Calculated properties

| compound | space group | case | method | remark | result |
|---|---|---|---|---|---|
| K3VSe4 | #217 | - | DFT (PBEsol) | doubtful | static dielectric constant 10.6 |
| CsKPdI3Cl | #6 | - | HSE06 hybrid DFT | - | formation energy -1.30 eV/atom |
| CsRbK4Te2H2 | I4/mmm | -1.5% uniaxial strain along [110] | r2SCAN meta-GGA | - | energy relative to the unstrained cell 0.682 meV/atom; uniaxial stress, positive in tension -0.439 GPa |
| Ta2MoIr | P4/mmm | - | DFT (PBEsol) | - | volume 16.1 Å³/atom |